DFT results

DFT-LDA run on SnGe₂O₆ in C222 finished: CBM effective mass = 0.39 mₑ
B3LYP run on MgCoO₂ (magnesium cobalt oxide) in Pmn2₁ (remark: not the ground state) finished: theoretical width of the largest electronic gap close to EF = 3.133 eV, theoretical energy gap between occupied and unoccupied states = 3.133 eV, largest local spin magnetic moment μ_spin = 2.486 μB